Calculated properties

We ran r2SCAN+rVV10 on F_1 on clean MgO(100) and found that its d_min(adatom–O) at the lowest-energy adsorption site is 2.09 Å, its height above the topmost atom of the clean surface at the most stable adsorption site is 1.56 Å, its QTAIM (Bader) charge at the minimum-energy site is -0.72 e and its absolute Hirshfeld spin moment of the adatom at its most stable site is 0.26 μ_B.